Computed values

TaW5Mo2 (space group Pm, #6), neutral vacant tungsten site (next to 2 Mo, 2 Ta and 4 W), 32-atom supercell, elemental reference states by r2SCAN+D3(BJ)-ATM (remark: doubtful: it includes the strain energy of another functional's geometry) → formation energy E_f 4.31 eV
As2Se3 (space group C2/m, #12), neutral vacant selenium site (site 1 of 3), 30-atom cell, Se-rich growth conditions by PET-OMat-S (machine-learned potential) (remark: doubtful: it includes the strain energy of another functional's geometry) → formation energy E_f 1.18 eV
ordered In0.5Ga0.5AlO3 (space group Cm, #8), neutral gallium on the aluminum site (4-fold site), 30-atom supercell, elemental reference states by MACE-MPA-0 (machine-learned potential) → formation energy E_f 2.67 eV
ordered MoSe1.5Te0.5 (space group Pmn2_1, #31), neutral selenium interstitial, 24-atom supercell, elemental reference states by PBE+D3(BJ) (remark: doubtful: the cells may differ in a second way, such as a distortion that only some of them made, so their differences needn't come from the stated change) → formation energy E_f 2.85 eV
ordered BiSbS1.5Se1.5 (space group Cm, #8), neutral vacant selenium site (site 2 of 3), 30-atom supercell, elemental reference states by SevenNet-0+D3(BJ) (machine-learned potential) → formation energy E_f 1.34 eV
Pd (space group Fm-3m), neutral Pd vacancy, 27-atom cell, from the pure elements by MEAM (force field) → formation energy E_f 1.52 eV [experiment: Pd (fcc, Fm-3m): vacancy formation energy 1.85 eV]
NiCuAl (space group Imm2, #44), neutral vacant aluminum site, 27-atom supercell, elemental reference states by PET-OMAD-S (machine-learned potential) → formation energy E_f 2.50 eV
Al4GeO8 (space group C2/m, #12), neutral hydrogen interstitial defect, 26-atom supercell, elemental reference states by PBEsol → formation energy E_f 2.24 eV
RbMgBO3 (space group P6_3/mmc, #194), neutral vacant magnesium site, 36-atom supercell, elemental reference states by r²SCAN → formation energy E_f 5.77 eV
ordered Mg0.25Cd0.25Zn0.5S (space group P3m1, #156), neutral zinc on the cadmium site, 32-atom supercell, elemental reference states by PBEsol (remark: doubtful: it includes the strain energy of another functional's geometry) → formation energy E_f -0.27 eV
MgCd5S3Te3 (space group Pm, #6), neutral vacant sulfur site (next to 4 Cd), 24-atom supercell, elemental reference states by PBE → formation energy E_f 2.62 eV
Sc5InN6 (space group P-3m1, #164), neutral vacant scandium site (site 1 of 3), 36-atom supercell, elemental reference states by SevenNet-l3i5 (machine-learned potential) → formation energy E_f 7.56 eV
ordered Ge0.5Sn0.25Si0.25O2 (space group Immm, #71), neutral vacant oxygen site (next to 1 Ge, 1 Si and 1 Sn), 36-atom supercell, elemental reference states by PBE+D3 (remark: doubtful: it includes the strain energy of another functional's geometry) → formation energy E_f 3.93 eV
ordered AgBiSe1.75S0.25 (space group R3m, #160), neutral vacant silver site (next to 1 S and 5 Se), 32-atom supercell, elemental reference states by PBEsol+D3 (remark: doubtful: it includes the strain energy of another functional's geometry) → formation energy E_f 0.32 eV
Mn3P2 (space group C2/m, #12), neutral vacant manganese site (11-fold site), 30-atom cell, P-rich growth conditions by LDA (remark: doubtful: it includes the strain energy of another functional's geometry) → formation energy E_f 0.58 eV
ordered Zr0.6Ti0.4C (space group C2/m, #12), neutral vacant zirconium site (site 1 of 2), 30-atom supercell, elemental reference states by PBE → formation energy E_f 8.70 eV
GaAl5P3As3 (space group P3m1), neutral P-on-Ga antisite, 48-atom cell, from the pure elements by PBEsol → formation energy E_f 2.34 eV
ordered Cs0.5K0.5TlO (space group P-1, #2), neutral vacant potassium site, 36-atom supercell, elemental reference states by LDA (remark: doubtful: it includes the strain energy of another functional's geometry) → formation energy E_f 2.52 eV
PtSeTe (space group P3m1, #156), neutral selenium on the platinum site, 27-atom supercell, elemental reference states by PET-MAD-S 1.6 (machine-learned potential) (remark: doubtful: it includes the strain energy of another functional's geometry) → formation energy E_f 1.68 eV
gamma-Ba4Ta2O9 (space group P6_3/m, #176), neutral vacant barium site (site 2 of 3), 30-atom supercell, elemental reference states by PBEsol → formation energy E_f 8.30 eV
ordered KTa0.5Nb0.5O3 (space group Fm-3m, #225), neutral vacant tantalum site, 40-atom supercell, elemental reference states by PBEsol → formation energy E_f 17.84 eV
In3P2As (space group P3m1, #156), neutral vacant indium site (next to 1 As and 3 P), 24-atom supercell, elemental reference states by PBE (remark: doubtful: it includes the strain energy of another functional's geometry) → formation energy E_f 3.42 eV
Zr5CN4 (space group C2/m, #12), neutral vacant zirconium site (next to 6 N), 30-atom supercell, elemental reference states by SevenNet-0 (machine-learned potential) → formation energy E_f 3.19 eV
ordered Mg0.25Zn0.75F2 (space group Immm, #71), neutral vacant fluorine site (site 2 of 3), 36-atom supercell, elemental reference states by r2SCAN+D4 (remark: doubtful: it includes the strain energy of another functional's geometry) → formation energy E_f 6.09 eV